{"compound": "ordered Sn0.2Si0.8C", "space_group": "P3m1", "system": "-0.75% biaxial strain in the (0001) plane", "method": "GFN1-xTB (tight binding)", "hole mass (harmonic mean over directions) [m_e]": 1.136, "energy relative to the unstrained cell [meV/atom]": 2.046, "mean in-plane stress, positive in tension [GPa]": -3.790}
{"compound": "beta-HgS", "space_group": "F-43m", "method": "DFT-PBE", "energy of formation [eV/atom]": -0.19, "experiment": "formation enthalpy -53.6 kJ/mol (metacinnabar, 298 K)"}
{"compound": "Sr2FeO3F", "space_group": "P4/nmm", "system": "no spin", "method": "WC", "remark": "doubtful: it includes the strain energy of another functional's geometry", "energy relative to the ferromagnetic start [meV per Fe atom]": 535.5}
{"compound": "In4GaN3As2", "space_group": "R3m", "method": "PET-MAD-S 1.6 (machine-learned potential)", "elastic constant C44 [GPa]": 26.39, "Poisson's ratio (Hill average)": 0.357, "Vickers hardness (empirical estimate) [GPa]": 4.282, "longitudinal speed of sound in a polycrystal [km/s]": 4.504, "transverse speed of sound in a polycrystal [km/s]": 2.126, "elastic Debye temperature [K]": 266.6}
{"compound": "Ca4CCl4", "space_group": "I4/mmm", "method": "DFT-PBEsol", "volume [Å³/atom]": 21.1}
{"compound": "ZrNF", "space_group": "P42/mmc", "method": "DFT-PBE", "remark": "doubtful: it includes the strain energy of another functional's geometry", "energy relative to the F-43m order [meV/atom]": 277.0}
{"compound": "ordered Ga0.5Al1.5O3", "space_group": "R32", "method": "DFT-PBEsol", "volume [Å³/atom]": 8.9}
{"compound": "HfPtS4", "space_group": "P2/m", "system": "-1.5% biaxial strain in the (100) plane", "method": "r²SCAN+D3(BJ)", "hole mass (harmonic mean over directions) [m_e]": 0.654, "energy relative to the unstrained cell [meV/atom]": 4.930, "mean in-plane stress, positive in tension [GPa]": -2.515}
{"compound": "SbSeS", "space_group": "C2/m", "method": "PBE+D3(BJ)", "energy of formation [eV/atom]": -0.28}
{"compound": "Co3Cu3Al2", "space_group": "Fmmm", "method": "MACE-MPA-0 (machine-learned potential)", "remark": "without LO-TO splitting", "top optical phonon [cm-1]": 318}
{"compound": "BaFeO3", "space_group": "P63/mmc", "system": "+2.25% shear strain between [1-100] and [11-20]", "method": "DFT-PBEsol", "density of states within about 0.2 eV of the Fermi level [states/eV per atom]": 0.302, "spin polarisation near the Fermi level [%]": -99.98, "largest spin moment on one atom [μB]": 1.673, "energy relative to the unstrained cell [meV/atom]": 1.063, "shear stress [GPa]": 1.169}
{"compound": "In4P3As", "space_group": "I-42m", "method": "DFT-r2SCAN", "mean electron mass [m_e]": 0.06}
{"compound": "ordered SnS0.25Se0.375Te0.375", "space_group": "Pmm2", "system": "-1% biaxial strain in the (010) plane", "method": "DFT-PBE", "volume [Å³/atom]": 29.3}
{"compound": "SrZn2Si2", "space_group": "P-3m1", "method": "PET-OMat-S (machine-learned potential)", "energy of formation [eV/atom]": -0.09}
{"compound": "ordered TiVS3.5Se0.5", "space_group": "Pm", "method": "r²SCAN+rVV10", "density of states within about 0.4 eV of the Fermi level [states/eV per atom]": 0.231, "spin polarisation near the Fermi level [%]": -10.96, "largest spin moment on one atom [μB]": 1.021}
{"compound": "SbNiO3", "space_group": "R3", "method": "DFT-r2SCAN", "largest spin moment on one atom [μB]": 1.655}